Calculated properties

We ran PBEsol on Bi2ScIn3N6 in #5 and found that its m_e* is 0.30 m_e.